When Y2PmTl3S6 (C2/m) is calculated with r²SCAN+rVV10 shifted to the HSE06 gap, the na(589 nm) is 2.73, the refractive index for 589 nm light polarised parallel to the b-axis is 2.73 and the refractive index n for 589 nm light polarised normal to (001) is 2.82.
When C13H14O2S2 (P-1) is calculated with r²SCAN+rVV10 shifted to the HSE06 gap, the refractive index (589 nm, nearly ⊥ bc plane) is 1.82, the refractive index at 27° from [001] at a wavelength of 589 nm is 1.91 and the index of refraction at 589 nm along a principal axis tilted 13° from b is 2.05.
When Ag3CsSe2 (P-3m1) is calculated with r²SCAN+rVV10 shifted to the HSE06 gap, the ordinary-ray index of refraction at a wavelength of 589 nm is 2.50 and the refractive index at 589 nm for light polarized along c is 2.39.
We ran r²SCAN shifted to the HSE06 gap on YBO3 (Cmcm) and found that its na(589 nm) is 1.72, its refractive index for 589 nm light polarised parallel to the b-axis is 1.75 and its refractive index at 589 nm for light polarized along c is 1.78.
We ran r²SCAN shifted to the HSE06 gap on FrNa2Be6B5O15 (C2) and found that its refractive index for 589 nm light polarised at an angle of 25° to the a-axis is 1.55, its refractive index for 589 nm light polarised parallel to the b-axis is 1.56 and its refractive index at 38° from [001] at a wavelength of 589 nm is 1.59.
We ran r²SCAN shifted to the HSE06 gap on Cu2AgF5 (Cmcm) and found that its na(589 nm) is 1.84, its refractive index for 589 nm light polarised parallel to the b-axis is 1.60 and its refractive index at 589 nm for light polarized along c is 1.81.
We ran r²SCAN shifted to the HSE06 gap on CuYSe2 (P-421m) and found that its ordinary-ray index of refraction at a wavelength of 589 nm is 3.11 and its refractive index at 589 nm for light polarized along c is 2.98.
We ran r²SCAN+U shifted to the HSE06 gap on FrCoS2O8 (P-1) and found that its refractive index at 53° from [001] at a wavelength of 589 nm is 1.76, its index of refraction at 589 nm along a principal axis tilted 45° from b is 1.83 and its refractive index for 589 nm light polarised at an angle of 37° to the a-axis is 2.08.
When RhMnLi2O6 (C2) is calculated with r²SCAN shifted to the HSE06 gap, the refractive index for 589 nm light polarised parallel to the b-axis is 2.49, the refractive index at 589 nm normal to the bc plane is 3.56 and the refractive index at 589 nm for light polarized along c is 3.43.
We ran r²SCAN+rVV10 shifted to the HSE06 gap on InBi2K3S6 (C2/m) and found that its refractive index n for 589 nm light polarised normal to (001) is 2.62, its na(589 nm) is 2.94 and its refractive index for 589 nm light polarised parallel to the b-axis is 2.94.
We ran r²SCAN+rVV10 shifted to the HSE06 gap on In2TaBr8 (P-1) and found that its refractive index at 51° from [001] at a wavelength of 589 nm is 0.45, its index of refraction at 589 nm along a principal axis tilted 47° from b is 2.23 and its refractive index for 589 nm light polarised at an angle of 20° to the a-axis is 2.40.
We ran r²SCAN+U shifted to the HSE06 gap on BiCrO4 (Cmcm) and found that its na(589 nm) is 2.44, its refractive index for 589 nm light polarised parallel to the b-axis is 2.39 and its refractive index at 589 nm for light polarized along c is 2.19.
We ran r²SCAN shifted to the HSE06 gap on Ag3RhP2O8 (C2/m) and found that its refractive index at 22° from [001] at a wavelength of 589 nm is 2.05, its refractive index for 589 nm light polarised parallel to the b-axis is 2.09 and its refractive index for 589 nm light polarised at an angle of 25° to the a-axis is 2.10.
When GaNiZnO4 (C2/c) is calculated with r²SCAN+U shifted to the HSE06 gap, the refractive index (589 nm, nearly ⊥ bc plane) is 2.56, the refractive index for 589 nm light polarised parallel to the b-axis is 2.59 and the refractive index at 7° from [001] at a wavelength of 589 nm is 2.75.
When Al2SrBa2P4 (C2/m) is calculated with r²SCAN+rVV10 shifted to the HSE06 gap, the refractive index for 589 nm light polarised parallel to the b-axis is 3.11, the refractive index for 589 nm light polarised at an angle of 30° to the a-axis is 3.18 and the refractive index at 51° from [001] at a wavelength of 589 nm is 3.41.
We ran r²SCAN shifted to the HSE06 gap on Na2Sn2Ge2O7 (P-3) and found that its ordinary-ray index of refraction at a wavelength of 589 nm is 2.11 and its refractive index at 589 nm for light polarized along c is 1.91.
When AgPm3O6 (P-1) is calculated with r²SCAN shifted to the HSE06 gap, the refractive index for 589 nm light polarised at an angle of 40° to the a-axis is 2.04, the refractive index at 33° from [001] at a wavelength of 589 nm is 2.47 and the index of refraction at 589 nm along a principal axis tilted 21° from b is 2.62.
We ran r²SCAN+rVV10 shifted to the HSE06 gap on LiNaTeSe3 (P21/m) and found that its refractive index at 34° from [001] at a wavelength of 589 nm is 3.60, its refractive index for 589 nm light polarised at an angle of 47° to the a-axis is 3.95 and its refractive index for 589 nm light polarised parallel to the b-axis is 4.41.
When CaB9N (R-3m) is calculated with r²SCAN shifted to the HSE06 gap, the ordinary-ray index of refraction at a wavelength of 589 nm is 2.80 and the refractive index at 589 nm for light polarized along c is 3.06.
We ran r²SCAN shifted to the HSE06 gap on Sn2Co2VNb (Pm) and found that its refractive index for 589 nm light polarised parallel to the b-axis is 7.40, its refractive index for 589 nm light polarised at an angle of 10° to the a-axis is 7.65 and its refractive index at 30° from [001] at a wavelength of 589 nm is 7.97.
We ran r²SCAN shifted to the HSE06 gap on SrLiB3S6 (Cc) and found that its refractive index at 13° from [001] at a wavelength of 589 nm is 1.87, its refractive index for 589 nm light polarised parallel to the b-axis is 2.28 and its refractive index for 589 nm light polarised at an angle of 14° to the a-axis is 2.29.
We ran r²SCAN+rVV10 shifted to the HSE06 gap on SnH2F2 (P21) and found that its refractive index at 11° from [001] at a wavelength of 589 nm is 1.70, its refractive index for 589 nm light polarised parallel to the b-axis is 1.74 and its refractive index for 589 nm light polarised at an angle of 24° to the a-axis is 1.77.
When bismuth iodide (P-31m) is calculated with r²SCAN+rVV10 shifted to the HSE06 gap, the ordinary-ray index of refraction at a wavelength of 589 nm is 2.99 and the refractive index at 589 nm for light polarized along c is 2.87. In experiments on BiI3 (R-3), the refractive index is 2.48 (single crystal, in the basal plane) and the refractive index is 2.26 (single crystal, along c).
We ran r²SCAN shifted to the HSE06 gap on Ra2CuSi2O7 (P-421m) and found that its ordinary-ray index of refraction at a wavelength of 589 nm is 1.74 and its refractive index at 589 nm for light polarized along c is 1.68.